compound  symmetry  case  method  remark  result
α-Al2O3  -  pair made of oxygen-site carbon and an interstitial hydrogen atom (C_{O}–H_{i}), q = +1, point group C1  PBEsol at r2SCAN's lattice  -  bond length r(C–H) in the defect centre 1.095 Å
an isolated pair of neutral Hg atoms  -  lowest electronic state found, classical scattering by the repulsive part of the potential, by centre-of-mass energy  scalar-relativistic Hartree-Fock  not checked against measurements  transport cross section at 100 eV 6.34 Å²; transport cross section at 300 eV 4.16 Å²; transport cross section at 1000 eV 2.43 Å²; transport cross section at 3000 eV 1.40 Å²
4H-SiC  -  pair made of a carbon self-interstitial and a carbon self-interstitial (C_{i}–C_{i}), 4H polytype, charge +2, Cs symmetry, local vibrational mode: the 3rd highest of 4  PBEsol at r2SCAN's lattice  -  vibrational frequency in the harmonic approximation 1099 cm⁻¹
CuAu-type In0.5Ga0.5As  -  migration of the hafnium interstitial, an ordered alloy, path: the lowest for long-range travel within one plane, charge +2  DFT (PBEsol)  a rival form or path lies close; not checked against measurements  migration volume (positive if pressure raises the barrier) -11.8 Å^3; biaxial strain sensitivity of the activation energy for migration, (001) plane, tension positive 64 meV/%; minimum strain derivative of the migration barrier over orientations, for tensile strain under uniaxial stress along [100] of the tetragonal cell 28 meV/%; maximum strain derivative of the migration barrier over orientations, for tensile strain under uniaxial stress along [100] of the tetragonal cell 31 meV/%
tetragonal BaCu2Sb2  P4/nmm, #129  geometry optimized at the r²SCAN level  r2SCAN with spin–orbit coupling + Boltzmann transport with a constant mean free path  not checked against measurements  three-axis-averaged transverse orbital Δρ/ρ(0) at Bℓ = 100 T nm (ℓ the mean free path) 2.8 %; three-axis-averaged transverse orbital Δρ/ρ(0) at Bℓ = 1000 T nm (ℓ the mean free path) 86 %; orbital Δρ∥/ρ0 averaged over three axes at Bℓ = 100 T·nm 0.44 %; orbital Δρ∥/ρ0 averaged over three axes at Bℓ = 1000 T·nm 7.6 %
gas-phase dissociative electron attachment e⁻ + nBuSH → CH3CH2CH2CH2S⁻ + H  -  parent molecule: 1-butanethiol  PBE0-D3(BJ)//ωB97X-D3(BJ)  not checked against measurements  thermochemical onset at 0 K 1.73 eV
[Sn(C2H3O2)(OH)5]²⁻(aq)  -  octahedral, singlet, ligand bound by 1 carboxyl O; ligand, in any protonation state: acetate  B3LYP-D4/C-PCM with no outer waters  -  highest vibrational wavenumber in the harmonic approximation 3802 cm⁻¹
amorphous In-Ga-Zn oxide (In:Ga:Zn = 1:3:2)  -  H atom (neighbours Ga at 1.69 Å (which has 3 O), Ga at 1.77 Å (3 O); nearest O at 2.50 and 2.57 Å) at an O vacancy holding one H (charge +1; as H on metal; the missing O was bonded to 3 Ga; nearest metals Ga at 1.7 Å, Ga at 1.9 Å, Ga at 2.0 Å, Zn at 3.5 Å and Zn at 3.5 Å)  r2SCAN meta-GGA  such values missed their lab check, which had only other elements; a learned potential made the glass  ²H C_Q 0.069 MHz; electric-field-gradient (EFG) asymmetry η 0.20
(112)-oriented tetragonal Al3Ti surface  I4/mmm, #139  axes: 3.8 × 3.8 × 8.6 Å  r2SCAN+rVV10//rev-vdW-DF2  not checked against measurements  workfunction 4.2 eV
the gas-phase dissociative electron attachment e⁻ + SnCl(NMe2)2 → SnCl(NMe2)⁻ + NMe2  -  -  B2GP-PLYP-D3(BJ)//ωB97X-D3(BJ)  not checked against measurements  thermochemical onset at 0 K -0.13 eV
bare W(110) versus amorphous Si3N4 with 4.3 NH2 and 4.3 NH per nm²  -  initial uptake of HfI4 with no inhibitor, 10 Pa precursor partial pressure  transition-state theory on optB88-vdW//r2SCAN+rVV10 (no better than guessing on published processes)  r2SCAN+rVV10 missed its lab check on sticking probabilities; first steps on ideal surfaces, not a film's selectivity; one patch of a glass that a learned potential made; the slab has a lower form; this approach missed its lab check on selectivity; uptake on Si3N4 may be too high; uptake on W(110) may be too high  log10 of the uptake rate ratio of W(110) to Si3N4 at 150 °C 0.0; log10 of the uptake rate ratio of W(110) to Si3N4 at 250 °C 0.0; log10 of the uptake rate ratio of W(110) to Si3N4 at 350 °C 0.0
aqueous [Sn(NH3)(OH)(H2O)3]⁺  -  roughly square pyramidal, singlet  ωB97M-V/SMD//B3LYP-D4 with no outer waters  -  IAO charge on Sn 1.09 e; intrinsic atomic orbital charge on the ammonia ligand 0.24 e; intrinsic atomic orbital (IAO) charge of the hydroxo ligand -0.61 e; mean IAO charge of the aqua ligands 0.09 e; maximum hydrogen IAO charge 0.425 e
cubic BN  -  interstitial lithium atom (Li_{i})  DD-RSH-CAM  -  minimum Li–N interatomic distance in charge state +1 1.61 Å
gas-phase dissociation AlMe2(NMe2)⁺ → AlMe2⁺ + NMe2  -  -  ωB97M-V//ωB97X-D3(BJ)  not checked against measurements  energy of dissociation at 0 K 2.44 eV
monoclinic HfO2  P21/c  W on Hf's site next to interstitial H, in its lowest form at each charge  DD-r2SCAN  not checked against measurements  transition level ε(+/0) measured from the VBM 3.97 eV; dε(+1/0)/dP, referenced to the VBM -6 meV/GPa; pressure coefficient of EC − ε(+1/0) 14 meV/GPa
organosilicate glass (SiCOH) with two methyl groups to three Si (modelled as Si27C18O45H54)  -  reaction Si-O + HCl → Si-Cl + H-O of one molecule with one Si-O bond, at one 1.63 Å bond picked for a low transition state, with the attacked Si bonded to 3 O and 1 C, and the leaving O to 2 Si at an angle of 140° to the bond  rev-vdW-DF2 on r2SCAN+rVV10 geometries  not checked against measurements; the glass is a bond-switching model  energy of the molecular precursor state relative to the gas-phase molecule plus the empty glass -0.33 eV